Simulation summary

With DFT-r2SCAN, we obtain for pseudocubic Si₃P₄ (space group P4̄3m) (-0.75% biaxial strain in the (110) plane) a calculated smallest direct gap of 0.637 eV.